First-principles data

Compound; Space group; Theory; Result
La7PS5; Cmcm; r2SCAN+rVV10; "La–S nearest-neighbor distance 2.81 Å; La–P nearest-neighbor distance 2.94 Å"
Li11GeAs5; Cm; r2SCAN; "Ge–As nearest-neighbor distance 2.42 Å; Li–As nearest-neighbor distance 2.47 Å; nearest-neighbour spacing d(Li–Li) 2.59 Å"